DFT results

crystal, space group, system, method, remark, result
CdZn2Te3, Cc, electrons, HSE06 + SOC, -, Seebeck coefficient at 900 K (doping 1e+18 per cm³) -365 μV/K; Seebeck coefficient at 900 K (doping 1e+19 per cm³) -183 μV/K; Seebeck coefficient at 900 K (doping 1e+20 per cm³) -96 μV/K
Y2C3N6, C2/m, negative charge carriers (e⁻), HSE06 + SOC, -, Seebeck coefficient at 600 K (doping 1e+18 per cm³) -651 μV/K; Seebeck coefficient at 600 K (doping 1e+19 per cm³) -453 μV/K; Seebeck coefficient at 600 K (doping 1e+20 per cm³) -254 μV/K; Seebeck coefficient at 600 K (doping 1e+21 per cm³) -68 μV/K
Sn2CaO4, Imma, negative charge carriers (e⁻), HSE06 + SOC, -, Seebeck coefficient at 600 K (doping 1e+18 per cm³) -582 μV/K; Seebeck coefficient at 600 K (doping 1e+19 per cm³) -388 μV/K; Seebeck coefficient at 600 K (doping 1e+20 per cm³) -219 μV/K; Seebeck coefficient at 600 K (doping 1e+21 per cm³) -82 μV/K
Ag3SbSe2S2, C2, -, r²SCAN+rVV10 and r²SCAN, signs depend on the cell's orientation, piezoelectric stress coefficient (e14) -0.14 C/m²; piezoelectric stress coefficient (e16) 0.18 C/m²; piezoelectric stress coefficient (e21) 0.34 C/m²; piezoelectric stress coefficient (e22) 0.32 C/m²; piezoelectric stress coefficient (e23) -0.16 C/m²; piezoelectric stress coefficient (e25) -0.12 C/m²
Ni2HoSi2, I4/mmm, -, r²SCAN, -, superconducting gap without 4f moments 0.099 meV; London penetration depth without 4f moments 46 nm; coherence length without 4f moments 690 nm; Sommerfeld coefficient with phonon enhancement 12 mJ/(K² mol of formula units); states of both spins at Fermi level 0.68 per eV per atom; plasma energy 5.1 eV
Ti3B2, P4/mbm, -, r²SCAN, -, highest mode slope 3.9 cm-1/GPa; highest mode Gruneisen parameter 0.95; least Gruneisen parameter of modes from 50 cm-1 0.47; bulk modulus 177 GPa
RhLa3O6, R-3, -, r²SCAN + SOC, "The undoped crystal's own electrons and holes change the coefficient by 10 μV/K or more up to 10¹⁸ per cm³ at 900 K, and the second set's often at heavier doping and lower temperature too. Those values hang on the gap, and on giving electrons and holes the same relaxation time. r2SCAN usually makes a gap too narrow. HSE06 gives these bands a gap of 3.23 eV; The holes are so heavy that they may hop rather than move in bands, which the calculation assumes", undoped conductivity over relaxation time (900 K) 0.00014 ×10¹⁸ per Ω m s
Sc4V2O9, P-3c1, -, r²SCAN+U, -, volume 11.2 Å³/atom
rucklidgeite (Bi2PbTe4), R-3m, negative charge carriers (e⁻), r²SCAN + SOC, "The undoped crystal's own electrons and holes change the coefficient by 10 μV/K or more up to 10¹⁸ per cm³ at 300 K, up to 10¹⁹ at 600 K and up to 10²⁰ at 900 K, and the second set's often at heavier doping and lower temperature too. Those values, of which some even have their sign reversed, hang on the gap, and on giving electrons and holes the same relaxation time. r2SCAN usually makes a gap too narrow. HSE06 gives these bands a gap of 0.11 eV", Seebeck coefficient at 300 K (doping 1e+18 per cm³) -72 μV/K; Seebeck coefficient at 300 K (doping 1e+19 per cm³) -149 μV/K; Seebeck coefficient at 300 K (doping 1e+20 per cm³) -39 μV/K
wolframite WNiO4, -, -, HSE, -, electronic permittivity 4.94; refractive index 2.22; birefringence 0.128; reflectance below the gap 0.144; electronic polarisability 8.72 Å³ per formula unit
La2PN, P2/c, at a temperature of 600 K, r²SCAN, -, frequency below which heat is carried (50%) 38 cm-1; frequency below which heat is carried (90%) 127 cm-1
MgAg2SiTe4, I-42m, -, r²SCAN+rVV10 and r²SCAN, -, strongest infrared line 227 cm-1; strongest infrared line's intensity 665 km/mol; total infrared intensity 1515 km/mol; highest polar longitudinal frequency 366 cm-1